Simulation summary

According to r2SCAN meta-GGA, an O vacancy near the interface of Al2O3 on As-terminated In0.5Ga0.5As(001) (1.8 Å into the amorphous Al2O3 from interface 1, the upper As-terminated (001) face of In0.5Ga0.5As against Al2O3) (remark: one site in one model; one charge is only metastable; the carrier is trapped on other atoms nearby; the same calculation in HSE06 missed its lab check) has a (+1/0) charge transition level above the VBM of In0.5Ga0.5As of -0.43 eV.